formula	symmetry	system	experimental value	functional	theoretical energy band gap [eV]
MoWS$_{4}$	-	freestanding sheet	-	HSE06@PBE	2.34
PbFCl-type ZrOS	-	-	-	r2SCAN	1.19
ordered In<sub>0.5</sub>Ga<sub>0.5</sub>AlO<sub>3</sub>	Cm, no. 8	-	-	HSEsol	4.58
LaCu$_{2}$Si$_{2}$	No. 139	-	band gap = 0 eV (ThCr2Si2 type, a metal, no gap)	PBE	0.00
Ge$_{2}$SnSiO$_{8}$	No. 6	-	-	LDA	1.68
Zn4SeS3	P-43m	-	-	HSE06@PBE	3.03
Nb$_{2}$W$_{2}$SSe$_{7}$	No. 6	-	-	GFN1-xTB (tight binding)	0.00
Al$_{3}$In$_{2}$GaP$_{3}$As$_{3}$	No. 8	-	-	revPBE+D3(BJ)	1.47
ZnSiN2	P3m1	(11-20) surface, 7.7 Å film	-	PBE	1.06
Zn$_{2}$SnGeN$_{4}$	No. 7	-	-	HSE06@PBE	2.17
TiSi	-	(100) film, about 7 Å thick, with V for the outermost Ti	-	LDA	0.00
fluorite CeO$_{2}$	-	-	band gap = 3.19 eV	HSEsol	3.43